## Ra2CaPaO6 in C2/m
r²SCAN results
electronic density of states at the Fermi level N(EF): 0.57 per eV per atom

## Ir4Ca2Ge3As in P-4m2
r²SCAN results
electronic density of states at the Fermi level N(EF): 0.41 per eV per atom

## Al9IrSr in P63/mmc
r²SCAN results
electronic density of states at the Fermi level N(EF): 0.34 per eV per atom

## In2Mg2Ca2Sr in R-3m
r²SCAN results
electronic density of states at the Fermi level N(EF): 0.25 per eV per atom

## SnGaPd4La2 in P-3m1
r²SCAN results
electronic density of states at the Fermi level N(EF): 0.58 per eV per atom

## Sn2Ni2Ba in C2/m
r²SCAN results
electronic density of states at the Fermi level N(EF): 0.52 per eV per atom

## Zn3Cu6Sr2 in R-3c
r²SCAN results
electronic density of states at the Fermi level N(EF): 0.43 per eV per atom

## Fe5Ta in Cmmm
r²SCAN results
electronic density of states at the Fermi level N(EF): 0.50 per eV per atom

## RuLi2O4 in P4122
r²SCAN results
electronic density of states at the Fermi level N(EF): 0.18 per eV per atom

## Ca4Ir2Zn3 in C2/m
r²SCAN results
electronic density of states at the Fermi level N(EF): 0.45 per eV per atom

## Ba2PdSi3 in Fmmm
r²SCAN results
electronic density of states at the Fermi level N(EF): 0.58 per eV per atom

## Sn6Mn6Ti in P6/mmm
r²SCAN results
electronic density of states at the Fermi level N(EF): 0.85 per eV per atom

## Al2Cu7Y3 in R-3m
r²SCAN results
electronic density of states at the Fermi level N(EF): 0.61 per eV per atom

## Au3CuLa2Ge4 in P-4m2
r²SCAN results
electronic density of states at the Fermi level N(EF): 0.33 per eV per atom

## Fe3Hf2Ge in R-3m
r²SCAN results
electronic density of states at the Fermi level N(EF): 0.39 per eV per atom

## BaCa3Pt in Pmn21
r2SCAN+rVV10 results
electronic density of states at the Fermi level N(EF): 0.60 per eV per atom